Computed values

When Ti_Cu at the θ-CuAl2(001) (Al-terminated)/bilayer-graphene coincidence interface (one solute atom per 1.08 nm², matched at 3:20 surface cells, rotated by 15°, graphene strained by 3.5% and -0.4%) is calculated with r2SCAN+rVV10 (remark: not checked against measurements; an idealized interface, with no sites tried inside the graphene; may depend strongly on the coverage), the surface segregation energy of a substitutional solute from bulk CuAl2 onto the CuAl2 fracture surface (< 0 when bound) is -0.45 eV.
When Mg substituting for Cu at the coincidence interface of Al-terminated θ-CuAl2(001) with TiN(001) (one solute atom per 0.72 nm², matched at 1:4 surface cells, rotated by 0°, TiN strained by 0.3% and 0.3%) is calculated with DFT (r2SCAN) (remark: not checked against measurements; an idealized interface, with no sites tried inside the TiN), the surface segregation energy of a substitutional solute from bulk CuAl2 onto the CuAl2 fracture surface (< 0 when bound) is -0.28 eV.